Q: What does DFT (r2SCAN) give for the AlGa5N6 (10-10) surface [P31m] (9.5 Å film)?
A: The average nearest-neighbor distance ⟨dNN⟩ is 1.885 angstrom, the z_max − z_min of the slab's atomic positions is 8.005 angstrom and the minimum interatomic distance is 1.835 angstrom.

Q: What does DFT (LDA) give for the MoW2 (110) surface [Cmme] (3.8 Å film)?
A: The average nearest-neighbor distance ⟨dNN⟩ is 2.449 angstrom, the z_max − z_min of the slab's atomic positions is 2.247 angstrom and the minimum interatomic distance is 2.306 angstrom.

Task: estimate the DFT (PBEsol) result for the Fe2Ni (110) surface [Cmme] (5.8 Å film).
Answer: average nearest-neighbor distance ⟨dNN⟩ 2.352 angstrom and minimum interatomic distance 2.305 angstrom

Q: What does DFT (PBE) give for the Ir2Si2TaZr (100) surface [Pmn21] (5.8 Å film)?
A: The average nearest-neighbor distance ⟨dNN⟩ is 2.486 angstrom, the z_max − z_min of the slab's atomic positions is 4.208 angstrom and the minimum interatomic distance is 2.294 angstrom.

Q: What does DFT (r2SCAN) give for the rock-salt SSc (110) surface (5.5 Å film)?
A: The average nearest-neighbor distance ⟨dNN⟩ is 2.533 angstrom, the z_max − z_min of the slab's atomic positions is 3.798 angstrom and the minimum interatomic distance is 2.446 angstrom.

Q: What does DFT (PBE) give for the (010) surface of TiTaGe2 [Amm2] (4.5 Å film)?
A: The average nearest-neighbor distance ⟨dNN⟩ is 2.616 angstrom, the z_max − z_min of the slab's atomic positions is 2.827 angstrom and the minimum interatomic distance is 2.520 angstrom.

Q: What does DFT (r2SCAN) give for the antifluorite Rb2S (111) surface [Fm-3m] (13.6 Å film)?
A: The average nearest-neighbor distance ⟨dNN⟩ is 3.363 angstrom, the z_max − z_min of the slab's atomic positions is 11.23 angstrom and the minimum interatomic distance is 3.361 angstrom.

Q: What does DFT (PBE) give for the (111) surface of FeSi2 [Fm-3m] (6.2 Å film)?
A: The average nearest-neighbor distance ⟨dNN⟩ is 2.287 angstrom, the z_max − z_min of the slab's atomic positions is 4.344 angstrom and the minimum interatomic distance is 2.280 angstrom.